Computed values

1. marcasite iron disulphide (Pnnm), under biaxial strain of +2% in the (001) plane, other dimensions fixed: PET-OMAD-S (machine-learned potential) strain-induced change in total energy 12.93 meV/atom, avg. in-plane stress (+ = tension) 7.570 GPa
2. PbSiGe$_2$ (R3m), -1% axial strain in the [1-100] direction: PET-OMat-S (machine-learned potential) strain-induced change in total energy 0.494 meV/atom, uniaxial stress (+ tensile, − compressive) -0.580 GPa
3. Nb2CAs MAX phase (P63/mmc), -2.4% biaxial strain in the (0001) plane: PET-OMat-S (machine-learned potential) strain-induced change in total energy 16.00 meV/atom, avg. in-plane stress (+ = tension) -7.359 GPa
4. GeSi$_5$N$_8$ (Pm), (010) biaxial strain, ε = +3%: GFN1-xTB (tight binding) strain-induced change in total energy 23.84 meV/atom, avg. in-plane stress (+ = tension) 10.65 GPa
5. InGa$_2$Al$_3$N$_6$ (P3m1), (11-20) biaxial strain, ε = -0.8%: PBEsol strain-induced change in total energy 1.757 meV/atom, avg. in-plane stress (+ = tension) -2.910 GPa
6. Tl$_3$AsSe$_2$S (Cm), (001) biaxial strain, ε = +0.75%: PET-OMat-S (machine-learned potential) strain-induced change in total energy 0.113 meV/atom, avg. in-plane stress (+ = tension) 0.079 GPa
7. 4H-carborundum, (0001) biaxial strain, ε = +0.75%: GFN1-xTB (tight binding) strain-induced change in total energy 1.926 meV/atom, avg. in-plane stress (+ = tension) 3.592 GPa
8. hexagonal gallium(III) phosphide, +0.5% axial strain in the [1-100] direction: GFN1-xTB (tight binding) strain-induced change in total energy 0.180 meV/atom, uniaxial stress (+ tensile, − compressive) 0.512 GPa
9. Ge$_3$Si$_3$N$_8$ (Cc), [010], [001] shear strain component = +3%: PBEsol strain-induced change in total energy 3.138 meV/atom, σ$_{shear}$ 2.909 GPa
10. SrPbTi2O6 (P4/mmm), +1.5% biaxial strain in the (001) plane: revTPSS strain-induced change in total energy 5.404 meV/atom, avg. in-plane stress (+ = tension) 5.109 GPa
11. SbGaSe2Te, sheet, +0.5% biaxial strain in its plane: PBEsol strain-induced change in total energy 0.251 meV/atom, average in-plane stress (tensile positive) 0.470 N/m
12. WMoSe$_4$, 2D form, +1.5% in-plane uniaxial strain perpendicular to the shortest lattice vector: PBEsol strain-induced change in total energy 2.404 meV/atom, uniaxial stress (tension positive) 1.708 N/m